Simulation summary

| crystal | space group | system | theory | remark | result |
|---|---|---|---|---|---|
| the reaction SiH2I2* → SiH2I* + I* on Si-terminated Mo3Si(110) precovered with 17.0 O per nm² | - | 1.35 nm² cell | harmonic transition-state theory on r2SCAN+rVV10//rev-vdW-DF2 | the same calculation in rev-vdW-DF2 missed its lab check on clean surfaces' barriers; the layer has a lower arrangement that the search missed; the surface itself rearranges; counts from the reactant's rearranged layer; the top may be too high, as its layer is in a higher form than the reactant's; the search may have missed a lower arrangement of the layer; may include a further rebuilding of the surface; any barrier to entering the layer is left out; only an estimate, as no saddle converged | log10 of the reactive uptake coefficient at 300 °C, excluding site blocking by the layer -1.1 |
| substitutional Zr at a lattice site 0.8 Å below the stepped Ru(10-15) surface | - | - | rev-vdW-DF2 | - | Zr height above the topmost atoms of the clean surface -0.34 Å; Zr off-centering distance 0.44 Å; minimum Zr–Ru interatomic distance 2.70 Å; net Bader charge of Zr 1.38 e; Δr_max (host atoms) 0.07 Å |
| I-doped SnO2 (P42/mnm, 1.04% of O sites substituted, 5.7×10²⁰ cm⁻³) | - | neutral-dopant supercell, cell held at the pristine r2SCAN lattice, mirror-only site symmetry, spin-orbit coupling omitted | TASK on r2SCAN geometries | the same calculation in HSE06 missed its lab check; another form is close in energy, and other methods may prefer it | theoretical band gap change of the undoped host at the same electron concentration in a jellium background -0.010 eV; absorption-edge upshift ΔE (undoped host + jellium, same electron concentration n) 0.949 eV; electron optical effective mass (undoped host, same electron concentration, jellium background) 0.357 m0; unscreened ħω_p (undoped host, same electron count, jellium background) 1.49 eV |
| amorphous In-Zn oxide (In:Zn = 2:1) | - | O atom (bonded to 4 In and 1 Zn; to 3 In and 1 Zn without the defect; 3.01 Å from the defect) at an O vacancy holding one H (charge +1; as H on metal; the missing O was bonded to 2 In and 1 Zn; nearest metals Zn at 1.8 Å, In at 2.1 Å, In at 2.6 Å, In at 3.7 Å and Zn at 3.8 Å) | LAK on r2SCAN geometries | such values missed their lab check; a learned potential made the glass; includes a lasting rearrangement of the glass; the sign means little, as η is near 1 | oxygen-17 quadrupolar coupling C_Q 1.24 MHz |
| zinc-blende GaP | F-43m | sulfur at the phosphorus position paired with cadmium at the gallium position (SP–CdGa), charge 0, atom: S with 3 Ga at 2.39 Å and 1 Cd at 2.61 Å, part of the defect | DFT-r2SCAN | - | S Bader charge q (ground state) -0.88 e |
| monoclinic HfO2 | - | interstitial hydrogen paired with calcium at the hafnium position (H_i–Ca_Hf), net spin moment: 1 μB for charge -2, 0 μB for charge -3, metastable defect configuration for charge -2 | DFT-HSE06 | one charge is never the lowest (negative U); the pair isn't bound at some charges | total mass-weighted distortion ΔQ (-2/-3) 4.18 amu^½ Å; largest single-atom relaxation between charge states -2 and -3 0.54 Å |
| single Sn adatom on a MoTe2 monolayer | - | - | transition-state theory on r2SCAN+rVV10 | this method missed its lab check on barriers; a lower route may have been missed; functionals disagree on its spin; the prefactor is assumed, and may be tenfold off; only a scale, as the barrier is under 3 kT | hopping rate per path in the easiest direction at 400 °C 1.2e+12 s⁻¹ |
| niobium-doped cubic SrTiO3 (space group Pm-3m), 12.5% Ti-site substitution, 2.1×10²¹ cm⁻³ | - | periodic arrangement of neutral dopant atoms, cell size and shape as in the undoped r2SCAN bulk | DFT-r2SCAN | not checked against measurements; forms that distort the whole host were lower | shift of the Fermi level relative to the conduction band edge due to spin-orbit coupling (rigid-band undoped host, same electron count) 0.010 eV |